DFT results

the gas-phase reaction Pt(Me-amd)2 → Pt(Me-amd) + Me-amd, Me-amd: N,N'-dimethylacetamidinato
functional: PBE0-D3(BJ)
length of the Pt-N bond to the dissociating ligand before dissociation: 2.031 Å
total bond order to the leaving ligand (Wiberg-Mayer analysis): 0.94
QTAIM charge of the leaving ligand in the reactant: -0.36 e
vertical electronic dissociation energy (unrelaxed fragments): 527 kJ/mol